According to r2SCAN+rVV10, α-molybdenum ditelluride (+1% uniaxial deformation along [11-20]) has an energy relative to the unstrained cell of 0.855 meV/atom and a uniaxial stress, positive in tension of 1.130 GPa. At the r2SCAN meta-GGA level, CoPdNi2In (P3m1, trigonal) shows a volume of 15 Å³ per atom. At the r2SCAN-L level, AlZr2Au3 (P4/mmm, tetragonal) shows an energy of formation of -0.4 eV per atom. According to r2SCAN meta-GGA, PbSi3CGe3 (Pmm2) (+1.2% biaxial strain in the (100) plane) has a longest distance from C to its first shell of neighbours of 1.910 Å and a strain normal to the (100) plane of -0.500 %.